Computed values

According to r2SCAN+rVV10, a surface O atom (bonded to 3 Al, and to Mg of the adsorbate; 0.1 Å below the adsorbate-free surface's top heavy atom; one of 3 alike) beside intact adsorbed MgCp2 on Al2O3(0001) (α phase, clean surface) (adsorbate coverage of 0.73 per nm²) (remark: partly dissociated, with a bond stretched by over 18%) has a minimum O–Al bond length of 1.80 Å, a maximum bond distance r_max(O–Al) of 1.97 Å and an interatomic distance of the O-Mg bond (substrate to adsorbate) of 2.07 Å.